First-principles data

Compound	System	Method	Remark	Result
gaseous Ru(CO)(tBu-dad)	name: carbonyl(1,4-di-tert-butyl-1,4-diazabutadiene)ruthenium	r2SCAN-D4//ωB97X-D3(BJ)	not checked against measurements	VDE (anion) 1.45 eV
gaseous Cu(nacnac)(OH2)	name: aqua(N,N'-dimethyl-2,4-pentanediiminato)copper	ωB97M-V//ωB97X-D3(BJ)	not checked against measurements; the ion is at best metastable	VDE of the anion (dissociated into weakly bound fragments) 0.32 eV
gaseous CoCp(CO)(thf)	name: carbonyl(cyclopentadienyl)(tetrahydrofuran)cobalt	PBE0-D3(BJ)//ωB97X-D3(BJ)	not checked against measurements	VDE of the anion (dissociated into weakly bound fragments) 1.53 eV
gaseous CoCp(NH3)	name: ammine(cyclopentadienyl)cobalt	CCSD(T)//ωB97X-D3(BJ)	not checked against measurements; a structure keeps a stray imaginary mode; the ion is at best metastable	VDE of the anion (dissociated into weakly bound fragments) 1.28 eV
gaseous Sn(Me-amd)2	name: bis(N,N'-dimethylacetamidinato)tin	r2SCAN-D4//ωB97X-D3(BJ)	not checked against measurements; the ion is at best metastable	vertical electron detachment energy of the rearranged anion 1.65 eV
gaseous Co(CO)(NO)(NCMe)	name: (acetonitrile)(carbonyl)(nitrosyl)cobalt	ωB97M-V//ωB97X-D3(BJ)	not checked against measurements; spin-contaminated	vertical electron detachment energy of the rearranged anion 2.00 eV
gaseous Hf(GeH3)(NMe2)3	name: tris(dimethylamido)(germyl)hafnium	B2GP-PLYP-D3(BJ)//ωB97X-D3(BJ)	not checked against measurements; the ion is at best metastable	VDE (anion) 0.45 eV
gaseous Mo(NH3)	name: amminemolybdenum	B2GP-PLYP-D3(BJ)//ωB97X-D3(BJ)	not checked against measurements	VDE of the anion (dissociated into weakly bound fragments) 0.74 eV
gaseous Ni(CO)3(CNMe)	name: tricarbonyl(methyl isocyanide)nickel	r2SCAN-D4//ωB97X-D3(BJ)	not checked against measurements	VDE of the anion (dissociated into weakly bound fragments) 1.91 eV